Computed values

tetragonal intermetallic Ta4Nb4Mo (No. 139) by r²SCAN → calculated VBM–CBM gap 0.00 eV
GeAsSe (P2221) by r2SCAN+rVV10 → calculated VBM–CBM gap 1.59 eV